r2SCAN+rVV10 run on C8H13CdCl2N5O4 (#2) finished: nearest-neighbour H–Cl distance = 2.56 Å
r2SCAN+rVV10 run on C13H16O3Si (Cc) finished: nearest-neighbour H–C distance = 1.08 Å, nearest-neighbour C–O distance = 1.21 Å, shortest C–C bond length = 1.35 Å, nearest-neighbour Si–C distance = 1.87 Å
r2SCAN+U+rVV10 run on Cs5FeO4 (#14) finished: nearest-neighbour Fe–O distance = 1.90 Å, nearest-neighbour Cs–O distance = 2.71 Å
DFT (r2SCAN) run on Al10La2Pd (#139) finished: shortest Al–Al bond length = 2.52 Å, nearest-neighbour Pd–Al distance = 2.58 Å, nearest-neighbour La–Al distance = 3.30 Å
r2SCAN+U run on CaAg2CrF8 (P2/m) finished: nearest-neighbour Cr–F distance = 1.91 Å, nearest-neighbour Ag–F distance = 2.22 Å, nearest-neighbour Ca–F distance = 2.22 Å
DFT (r2SCAN) run on GaPd3 (#127) finished: nearest-neighbour Pd–Ga distance = 2.51 Å
DFT (r2SCAN) run on GaIn3Sr3 (#12) finished: nearest-neighbour In–Ga distance = 2.79 Å, shortest In–In bond length = 3.06 Å, nearest-neighbour Sr–Ga distance = 3.41 Å, nearest-neighbour Sr–In distance = 3.45 Å
DFT (r2SCAN) run on AlLaLi2O4 (#121) finished: nearest-neighbour Al–O distance = 1.77 Å, nearest-neighbour Li–O distance = 1.99 Å, nearest-neighbour La–O distance = 2.43 Å
DFT (r2SCAN) run on GeH4K4N2O3 (#14) finished: nearest-neighbour N–H distance = 1.02 Å, nearest-neighbour Ge–O distance = 1.75 Å, nearest-neighbour K–O distance = 2.58 Å
r2SCAN+U+rVV10 run on BaBr5KMn (#15) finished: nearest-neighbour Mn–Br distance = 2.51 Å, nearest-neighbour Ba–Br distance = 3.09 Å, nearest-neighbour K–Br distance = 3.19 Å
r2SCAN+rVV10 run on C17H15N2O3P (#2) finished: nearest-neighbour H–N distance = 1.02 Å, nearest-neighbour C–H distance = 1.08 Å, nearest-neighbour C–O distance = 1.23 Å, shortest C–C bond length = 1.36 Å, nearest-neighbour P–O distance = 1.49 Å
DFT (r2SCAN) run on BPdPt (#10) finished: nearest-neighbour Pt–B distance = 2.11 Å, nearest-neighbour Pd–B distance = 2.14 Å
DFT (r2SCAN) run on ClGaO3Sr2 (#129) finished: nearest-neighbour Ga–O distance = 1.87 Å, nearest-neighbour Sr–O distance = 2.45 Å, nearest-neighbour Sr–Cl distance = 2.99 Å
DFT (r2SCAN) run on Cs2F12Pu3Rb (#166) finished: nearest-neighbour Pu–F distance = 2.21 Å, nearest-neighbour Cs–F distance = 2.86 Å, nearest-neighbour Rb–F distance = 3.08 Å
DFT (r2SCAN) run on MgPd4Pt (#65) finished: nearest-neighbour Mg–Pd distance = 2.75 Å, nearest-neighbour Pd–Pt distance = 2.75 Å, shortest Pd–Pd bond length = 2.76 Å
r2SCAN+rVV10 run on K2NaPmBr6 (P21/c) finished: nearest-neighbour Pm–Br distance = 2.86 Å, nearest-neighbour Na–Br distance = 2.90 Å, nearest-neighbour K–Br distance = 3.25 Å
DFT (r2SCAN) run on FeOsP2Rb (#119) finished: nearest-neighbour Fe–P distance = 2.31 Å, nearest-neighbour Os–P distance = 2.31 Å, nearest-neighbour Rb–P distance = 3.49 Å
DFT (r2SCAN) run on MgRuBi (P4/nmm) finished: nearest-neighbour Mg–Ru distance = 2.73 Å, nearest-neighbour Ru–Bi distance = 2.78 Å
DFT (r2SCAN) run on BaGa2MgZn2 (#164) finished: nearest-neighbour Zn–Ga distance = 2.55 Å, nearest-neighbour Mg–Zn distance = 2.90 Å, nearest-neighbour Ba–Ga distance = 3.49 Å
DFT (r2SCAN) run on Ba3LaZnWReO12 (R3m) finished: nearest-neighbour Re–O distance = 1.82 Å, nearest-neighbour W–O distance = 1.85 Å, nearest-neighbour Zn–O distance = 2.09 Å, nearest-neighbour La–O distance = 2.55 Å, nearest-neighbour Ba–O distance = 2.73 Å
DFT (r2SCAN) run on AgAu2Cu (#123) finished: nearest-neighbour Cu–Au distance = 2.68 Å, shortest Ag–Ag bond length = 2.89 Å
DFT (r2SCAN) run on AsGeSc2 (#63) finished: nearest-neighbour Sc–As distance = 2.62 Å, shortest Ge–Ge bond length = 2.67 Å
DFT (r2SCAN) run on AgSi2Y5 (#140) finished: shortest Si–Si bond length = 2.60 Å, nearest-neighbour Y–Si distance = 2.98 Å, nearest-neighbour Y–Ag distance = 3.20 Å
DFT (r2SCAN) run on AgIr4La8 (#12) finished: nearest-neighbour La–Ir distance = 2.82 Å, nearest-neighbour La–Ag distance = 3.07 Å
DFT (r2SCAN) run on Cr4Se8U (#166) finished: nearest-neighbour Cr–Se distance = 2.53 Å, nearest-neighbour U–Se distance = 2.81 Å
DFT (r2SCAN) run on K2OP2Sc2 (#139) finished: nearest-neighbour Sc–O distance = 2.15 Å, nearest-neighbour Sc–P distance = 2.76 Å, nearest-neighbour K–O distance = 2.98 Å
DFT (r2SCAN) run on F6PbRhTl (#163) finished: nearest-neighbour Rh–F distance = 1.99 Å, nearest-neighbour Pb–F distance = 2.47 Å, nearest-neighbour Tl–F distance = 2.75 Å
DFT (r2SCAN) run on ClCuIn2S3 (#166) finished: nearest-neighbour Cu–S distance = 2.26 Å, nearest-neighbour In–S distance = 2.57 Å, nearest-neighbour In–Cl distance = 2.72 Å
DFT (r2SCAN) run on AlBe4Np2Si3 (#115) finished: nearest-neighbour Be–Si distance = 2.23 Å, nearest-neighbour Be–Al distance = 2.36 Å, nearest-neighbour Np–Si distance = 2.98 Å
r2SCAN+rVV10 run on C6H16Cl2N2O3 (P21) finished: nearest-neighbour H–O distance = 0.98 Å, nearest-neighbour H–N distance = 1.03 Å, nearest-neighbour C–H distance = 1.09 Å, nearest-neighbour C–O distance = 1.22 Å, nearest-neighbour H–Cl distance = 1.99 Å
r2SCAN+rVV10 run on C21H13ClO (#2) finished: nearest-neighbour C–H distance = 1.08 Å, nearest-neighbour C–O distance = 1.23 Å, shortest C–C bond length = 1.36 Å, nearest-neighbour C–Cl distance = 1.74 Å
DFT (r2SCAN) run on Ca3Ge5Zn6 (#59) finished: nearest-neighbour Zn–Ge distance = 2.48 Å, shortest Zn–Zn bond length = 2.62 Å, nearest-neighbour Ca–Ge distance = 3.07 Å